Computed values

| Crystal | Case | Theory | Remark | ΔETS relative to the clean surface (gas-phase reference for both) [eV] |
|---|---|---|---|---|
| reaction Ru(CH2CHCH2)2(cod)* → Ru(CH2CHCH2)(CH2CHCH)(cod)* + H* on Ru(0001) precovered with 7.5 CO per nm² | 1.59 nm² cell, cod: 1,5-cyclooctadiene | optB88-vdW//rev-vdW-DF2 | the same calculation in rev-vdW-DF2 missed its lab check on clean surfaces' barriers; the clean surface's value is doubtful | 0.25 |